First-principles data

crystal  space group  case  functional  remark  result
one extra Na atom in carbon-doped silicon oxide (SiCOH) with a 1:3 methyl-to-Si ratio  -  for q = 0, averaged over cells with only the lowest-energy site of each counted  r2SCAN+rVV10 on r2SCAN geometries  not checked against measurements; the glass is a bond-switching model  solution energy with respect to elemental bulk Na 0.68 eV; solution energy referenced to the isolated Na atom -0.45 eV
excess Na atom in non-crystalline TaN  -  relaxed from the largest voids, site-averaged  r2SCAN  not checked against measurements; a learned potential made the glass  solution energy with respect to elemental bulk Na 0.62 eV
Si3 Ti5  P63/mcm, no. 193  Ag substituting for Si (Ag_Si), rich conditions defined by equilibrium with the elemental solids or by vacancy formation energies falling to zero, other intermetallic or compound phases disregarded  RPBE on r2SCAN geometries  not checked against measurements  solution energy of Ag under Ti-rich conditions, relative to bulk Ag 0.84 eV; solution energy of Ag under Si-rich conditions, relative to bulk Ag 2.84 eV
organosilicate glass (SiCOH) with one methyl group to three Si (modelled as Si30C10O55H30)  -  one Xe atom, at one cell's lowest site, centred 2.55 Å from the nearest atom of the undisturbed glass, closest contact Xe to H 3.04 Å  r2SCAN on r2SCAN+rVV10 geometries  not checked against measurements; the glass is a bond-switching model  solution energy (relative to the free gas, negative if bound) 0.04 eV
excess Sb atom in non-crystalline SiO2  -  charge state +2, EF at midgap, averaged over the lowest-energy site of each cell  DD-PBE0 on r2SCAN geometries  not checked against measurements; a learned potential made the glass  solution energy referenced to the isolated Sb atom 1.49 eV
Al1 Ru1  Pm-3m, no. 221  one C atom captured by the Ru monovacancy, 2 Al and 3 Ru around C, counting the energy to form the vacancy, diamond as the C source, removed Ru placed in a pure Ru reservoir  RPBE on rescaled r2SCAN geometries  not checked against measurements; a site further from the vacancy may bind it more  energy of solution ΔE_sol (ZPE not included) 2.77 eV
N1 Nb2  P-31m, no. 162  Cu substituting for N (Cu_N), most favorable crystallographically distinct site, rich conditions limited only by the pure elements or spontaneous vacancies, no other intermetallics or compounds included  r2SCAN  not checked against measurements  solution energy of Cu under Nb-rich conditions, relative to bulk Cu 2.93 eV; solution energy of Cu under N-rich conditions, relative to bulk Cu 6.09 eV
amorphous SiO2 of ordinary density, built by bond switching  -  one Ne atom, at one cell's lowest site, centred 3.11 Å from the nearest atom of the undisturbed glass, closest contact Ne to O 3.11 Å  r2SCAN+rVV10  not checked against measurements; the glass is a bond-switching model  solution energy (relative to the free gas, negative if bound) -0.13 eV; ZPE correction to the solution energy 0.01 eV
Pd  Fm-3m, no. 225  O at an interstitial site (O_i), minimum-energy position, CN = 4 (O–Pd), via dissociation of H2O into dissolved O and free H2  r2SCAN+rVV10 on rescaled r2SCAN geometries  the same calculation in r2SCAN missed its lab check on heats of solution; run without spin, though r2SCAN would give the crystal moments  energy of solution ΔE_sol (ZPE not included) 2.98 eV; solution energy including r2SCAN zero-point energy 2.77 eV
excess Sr atom in non-crystalline SiO2  -  for q = 0, averaged over cells with only the lowest-energy site of each counted  r2SCAN+rVV10 on r2SCAN geometries  not checked against measurements; a learned potential made the glass  solution energy with respect to elemental bulk Sr -0.89 eV; solution energy referenced to the isolated Sr atom -2.87 eV
excess Na atom in non-crystalline Ta75Si25  -  relaxed from the largest voids, site-averaged  PBEsol on r2SCAN geometries  not checked against measurements; a learned potential made the glass  solution energy with respect to elemental bulk Na 4.15 eV
hydrogenated amorphous silicon, with 10% H (modelled as H12Si108)  -  one HCl molecule, at one cell's lowest site, centred 2.78 Å from the nearest atom of the undisturbed glass, closest contact H to Si 2.07 Å  r2SCAN+rVV10  not checked against measurements; a learned potential made the glass; for the intact gas, which may also react with the glass  solution energy (relative to the free gas, negative if bound) 0.33 eV; ZPE correction to the solution energy 0.00 eV
Al3 Ti1  I4/mmm, no. 139  Co substituting for Al (Co_Al), most favorable crystallographically distinct site, rich conditions limited only by the pure elements or spontaneous vacancies, no other intermetallics or compounds included  r2SCAN  not checked against measurements  solution energy of Co under Ti-rich conditions, relative to bulk Co 0.39 eV; solution energy of Co under Al-rich conditions, relative to bulk Co 0.97 eV
interstitial Ga in organosilicate glass (SiCOH) with a methyl-to-Si ratio of 1  -  charge state +2, EF at midgap, averaged over the lowest-energy site of each cell  r2SCAN+rVV10 on r2SCAN geometries  not checked against measurements; the glass is a bond-switching model  solution energy with respect to elemental bulk Ga 4.99 eV; solution energy referenced to the isolated Ga atom 1.96 eV
excess Mo atom dissolved in porous OSG (SiCOH) at two methyl groups per three Si  -  for q = 0, averaged over cells with only the lowest-energy site of each counted  PBEsol on r2SCAN geometries  not checked against measurements; the glass is a bond-switching model  solution energy with respect to elemental bulk Mo 5.71 eV; solution energy referenced to the isolated Mo atom -1.41 eV
an extra Li atom in amorphous silicon oxycarbide with 9% C and no H  -  charge +1, Fermi level at mid-gap, mean over cells' lowest sites  r2SCAN  not checked against measurements; the glass is a bond-switching model  solution energy with respect to elemental bulk Li -1.69 eV; solution energy referenced to the isolated Li atom -3.27 eV
excess Ru atom in non-crystalline Si2N2O  -  charge state +2, EF at midgap, averaged over the lowest-energy site of each cell  HSE06 on r2SCAN geometries  not checked against measurements; a learned potential made the glass; the guest binds to a flaw of the glass in some cells  solution energy referenced to the isolated Ru atom -0.88 eV
an extra Ni atom in hydrogenated amorphous silicon carbonitride (SiCN:H) with 39% H  -  charge +3, Fermi level at mid-gap, mean over cells' lowest sites  r2SCAN+rVV10 on r2SCAN geometries  not checked against measurements; the glass is a bond-switching model; charge or spin leaves the guest in some cells; the glass settled further in some cells  solution energy with respect to elemental bulk Ni 7.08 eV; solution energy referenced to the isolated Ni atom 2.24 eV
borophosphosilicate glass (Si28B6P4O75, B:P:Si = 3:2:14)  -  one HCl molecule, lowest-energy interstitial site of one cell, centre 2.9 Å from the nearest pristine host atom, shortest contact with the host H···O 1.61 Å  r2SCAN+rVV10  not checked against measurements; the glass is a bond-switching model; for the intact gas, which may also react with the glass  solution energy (relative to the free gas, negative if bound) -0.54 eV; ZPE correction to the solution energy 0.05 eV
an extra Pb atom in amorphous SiO2  -  charge +2, Fermi level at mid-gap, mean over cells' lowest sites  HSE06 on r2SCAN geometries  not checked against measurements; a learned potential made the glass  solution energy referenced to the isolated Pb atom -0.89 eV
Ru1 Ti1  Pm-3m, no. 221  Co substituting for Ti (Co_Ti), rich conditions defined by equilibrium with the elemental solids or by vacancy formation energies falling to zero, other intermetallic or compound phases disregarded  RPBE on r2SCAN geometries  not checked against measurements  solution energy of Co under Ru-rich conditions, relative to bulk Co 0.56 eV; solution energy of Co under Ti-rich conditions, relative to bulk Co 2.04 eV
one Tl interstitial in carbon-doped oxide (SiCOH) with one in four bridges being CH2  -  charge state +3, EF at midgap, averaged over the lowest-energy site of each cell  r2SCAN+rVV10 on r2SCAN geometries  not checked against measurements; the glass is a bond-switching model  solution energy with respect to elemental bulk Tl 6.22 eV; solution energy referenced to the isolated Tl atom 3.87 eV
excess Co atom in non-crystalline HfSiO4  -  charge state +1, EF at midgap, averaged over the lowest-energy site of each cell  DD-PBE0 on r2SCAN geometries  not checked against measurements; a learned potential made the glass  solution energy referenced to the isolated Co atom -3.03 eV
Al3 Sc1  Pm-3m, no. 221  Li substituting for Al (Li_Al)  optB86b-vdW on r2SCAN geometries  not checked against measurements  dissolution energy of Li with elemental bulk Li and Al as reference states 0.25 eV